K2Pd3Se4 (Fddd), temperature: 600, doping: 19 by r2SCAN with spin-orbit coupling -> transport effective mass at an electron density of 10¹⁹ cm⁻³ and 600 K 0.94 m₀, n-type PF_max (600 K, τ = 10 fs) 31.0 μW/(cm K²), maximum n-type power factor along the best axis at 600 K (τ = 10 fs) 42.9 μW/(cm K²), conductivity effective mass m*c for 10¹⁹ cm⁻³ p-type doping at 600 K 2.82 m₀, p-type PF_max (600 K, τ = 10 fs) 14.6 μW/(cm K²), maximum p-type power factor along the best axis at 600 K (τ = 10 fs) 25.3 μW/(cm K²)